Computed values

Within r2SCAN meta-GGA, Br₂I₄K₂NaRh in C2/m is found to have a mean distance from the K site to its 9 nearest neighbours of 3.786 Å.